Computed values

Task: estimate the SOGGA result for substitutional Au on the Cd site (site 1 of 2) in CdHg₂Te₃ (No. 6) (1 in 4).
Answer: substitution energy 1.0 eV

Task: estimate the N12 result for substitutional Ba on the Rb site in RbNa₂Au₃Bi₂ (No. 166) (1 in 4).
Answer: substitution energy -0.8 eV

Task: estimate the PET-OMat-S (machine-learned potential) result for substitutional Mg on the Si site in pyrite-type SiN₂ (1 in 16).
Answer: substitution energy 2.8 eV

Task: estimate the hybrid DFT (HSE06) result for substitutional Al on the Cd site in CdZn₃Se₂Te₂ (No. 156) (1 in 4) (remark: doubtful: it includes the strain energy of another functional's geometry).
Answer: substitution energy 0.7 eV

Task: estimate the SevenNet-l3i5+D3(BJ) (machine-learned potential) result for substitutional Se on the F site in Cs₂RbGaF₆ (No. 225) (1 in 18).
Answer: substitution energy 5.4 eV

Task: estimate the DFT (r2SCAN) result for substitutional Al on the Sn site (site 1 of 3) in Ba₂MgAg₃Sn₄ (No. 21) (1 in 12).
Answer: substitution energy 0.3 eV

Task: estimate the rVV10 result for As substituting for O in AgNCO (P21/m) (1 in 8) (remark: doubtful: it relaxed to a cell whose proportions differ from the given one's by over 8%).
Answer: substitution energy 1.8 eV

Task: estimate the DFT (r2SCAN) result for Pb substituting for Al in AlVO4 (F-43m) (1 in 8) (remark: doubtful).
Answer: substitution energy 6.4 eV

Task: estimate the DFT (r2SCAN) result for substitutional P on the O site (3-fold site) in Mg₃V₂O₈ (No. 166) (1 in 32).
Answer: substitution energy 6.6 eV

Q: What does optPBE-vdW give for substitutional Sn on the Zr site (site 1 of 2) in BaSr₃Zr₄O₁₂ (No. 6) (1 in 8) (remark: doubtful: it includes the strain energy of another functional's geometry)?
A: The substitution energy is 5.6 eV.

Q: What does rev-vdW-DF2 give for S substituting for O in GeCu2O4 (C2/c) (1 in 16) (remark: doubtful: it includes the strain energy of another functional's geometry)?
A: The substitution energy is 2.3 eV.

Q: What does DFT (PBEsol) give for substitutional N on the O site (site 2 of 3) in huntite-type EuAl₃B₄O₁₂ (1 in 24)?
A: The substitution energy is 5.1 eV.

Q: What does hybrid DFT (HSE06) give for substitutional N on the S site in Cu₃AsS₄ (No. 215) (1 in 16) (remark: doubtful: it includes the strain energy of another functional's geometry)?
A: The substitution energy is 2.3 eV.

Task: estimate the vdW-DF2 result for Sn substituting for Ge in Zn2GeO4 (I41/amd) (1 in 4).
Answer: substitution energy 0.3 eV

Q: What does DFT (PBEsol) give for substitutional Br on the Te site in A15 Nb₃Te (1 in 16)?
A: The substitution energy is 2.2 eV.

Task: estimate the PET-OMat-S (machine-learned potential) result for substitutional S on the Se site in a sheet of SbSeCl (1 in 10).
Answer: substitution energy 0.0 eV